AlZn5La2 (Amm2, #38) by r2SCAN+rVV10 → shear modulus 44 GPa, Young's modulus 109 GPa
Ca3In2As4 (Pnnm) by DFT-r2SCAN → shear modulus 32 GPa, Young's modulus 79 GPa
Zn4Te3Se (P-43m) by r2SCAN+rVV10 → shear modulus 26 GPa, Young's modulus 68 GPa
Mg14AlBi (P-6m2) by DFT-r2SCAN → shear modulus 19 GPa, Young's modulus 49 GPa